Calculated properties

Crystal  Symmetry  Case  Theory  Result
A15 Nb3Te  -  (1 1 0) face  r²SCAN  work function 3.9 eV
Co3Rh5  P63/mmc  -  r²SCAN  density 11.22 g/cm³; energy above competing phases 68 meV/atom; cohesive energy 5.12 eV/atom; states at Fermi level 0.93 per eV per atom
MgOs2Zn5  Amm2  -  r²SCAN  volume 14 Å³ per atom
V6NiSn  Pm-3  -  r²SCAN  bulk modulus 183 GPa
LiScO2  Pnma  (101) surface  r²SCAN  ionization energy 4.8 eV
LaPd3  P63/mmc  -  r²SCAN  bulk modulus 111 GPa
MgSnAsP  I212121  -  r2SCAN+rVV10  shear modulus 27 GPa; Young's modulus 70 GPa
Sc2BiTe  P63/mmc  (10-10) surface  r²SCAN  surface energy 0.7 J/m²
Ir3WO8  Immm  -  r²SCAN  shear modulus 91.7 GPa; Young's modulus 248 GPa
Cu2CrO5  I41/a  -  HSE  calculated least direct gap 2.91 eV; density 4.62 g/cm³; energy above competing phases 108 meV/atom
Mg3MnScN4  Cm  -  HSE  calculated band gap 2.2 eV
Ba2ZnSe3  P4/nmm  without spin polarization  r²SCAN  volume 31 Å³ per atom
InRuO3  R32  -  r²SCAN  volume 12 Å³ per atom
CuNiCoSnS4  P1  -  r2SCAN+rVV10  formation energy -0.4 eV per atom
MoS2  I-42d  -  r2SCAN+D4  magnetic moment 0.0 μB per atom
CsRbKAuPb3Sn  Pc  temperature: 300  HSE  lattice thermal conductivity in its best direction at 300 K by the Boltzmann equation in HSE06 0.47 W/(m K); mean lattice thermal conductivity with one isotope of each element at 300 K by the Boltzmann equation in HSE06 0.28 W/(m K); share of the heat-carrying phonons' scattering that is by four-phonon collisions at 300 K by the Boltzmann equation in HSE06 25.0 %; free path beyond which half of the heat is carried at 300 K by the Boltzmann equation in HSE06 11.3 nm; lattice thermal conductivity along a at 300 K by the Boltzmann equation in HSE06 0.18 W/(m K); lattice thermal conductivity along b at 300 K by the Boltzmann equation in HSE06 0.47 W/(m K)
FePd2Al3  P-3m1  -  r²SCAN  gain of a non-collinear order over the lowest collinear one 11.2 meV per magnetic atom; gain of a non-collinear order with the crystal held 11.3 meV per magnetic atom; gain of a non-coplanar order over the lowest flat or collinear one 0.0 meV per magnetic atom; gain of the lowest order found, collinear or not, over the try's own 18.3 meV per magnetic atom; angle between the nearest spins that lie on no one line 120 °; net moment per magnetic atom with spins free to turn 0.00 μB
LaMnFeCrN4  P1  -  r²SCAN  largest atomic moment 3.33 μB; magnetisation 0.01 T; size of the spin polarisation at Fermi level 12 %
InZrN  P3m1  -  r²SCAN  formation energy -1.3 eV per atom
TaSiAs  P4/nmm  (0 0 1) face  r²SCAN  surface energy 0.9 J/m²
MnInAlSe4  I-4  -  r2SCAN+rVV10  gain of a spin spiral over the lowest collinear order 0.0 meV per magnetic atom; share of a twist's cost that competing couplings take away 40 %; angle from collinear of the spiral's nearest spins that turn 0.00 °; twist of the spin spiral 0 ° per nm
BaNi3Se4  P6/mmm  -  r²SCAN  magnetic moment 0.0 μB per atom
Pt2Cd2In3  Cmc21  -  r²SCAN  volume 23 Å³ per atom
Pr2Cd3Sb4  Pc  -  r2SCAN+rVV10  formation energy -0.7 eV per atom